crystal & symmetry & case & method & result \\
\hline
Ir4CoAl5 & P4/mmm, tetragonal & (110)-oriented surface, 4.2 Å thick layer & HSE & total magnetic moment per atom 0.14 μ_B/atom \\
CaMgSb2 & Pmmn, orthorhombic & - & GGA-PBEsol & formation energy from the elements -0.67 eV atom⁻¹ \\